Calculated properties

P incorporated on the N sublattice adjacent to As incorporated on the N sublattice in alpha-GaN (charge +1, spin 1/2, about C1 symmetry, nucleus: Ga with 3 N at 1.92 Å and 1 As at 2.35 Å, 2.35 Å from the atom with the most spin) was studied in PBEsol on HSE06 geometries (remark: the isotropic part lacks core polarization), where its isotropic ⁶⁹Ga hyperfine coupling a equals 82.5 MHz and its axial ⁶⁹Ga hyperfine coupling b (A∥ = a + 2b) equals 25.1 MHz.
A H interstitial adjacent to Ti incorporated on the Ga sublattice in β-Ga2O3 (C2/m) (charge +1, spin 1/2, on the Ga site with 6 O at a mean 2.00 Å, about C1 symmetry, nucleus: Ga with 4 O at 1.83 to 1.87 Å, 3.42 Å from the atom with the most spin) was studied in r²SCAN on HSE06 geometries (remark: the isotropic part lacks core polarization; in a test radical the isotropic part was over 25% off the all-electron value), where its isotropic ⁶⁹Ga hyperfine coupling a equals 27.5 MHz and its axial ⁶⁹Ga hyperfine coupling b (A∥ = a + 2b) equals 0.91 MHz.